formula, space group, theory, mean interband ε2 from 800 to 2500 nm
CaGa4Ir4La, P4/mmm, r²SCAN, 24
Al3CuSc4, P4/mmm, r²SCAN, 28
Al2YZn, Cmcm, r²SCAN, 37
Sc2BiSb, P63/mmc, r2SCAN+rVV10, 13